Simulation summary

Ag/Rh(111) (single adatom, 3% biaxial tensile strain)
functional: GGA-PBEsol
remark: the same calculation in r2SCAN+rVV10 missed its lab check on metal adatoms
adsorption energy relative to the free atom (negative = bound): -2.824 eV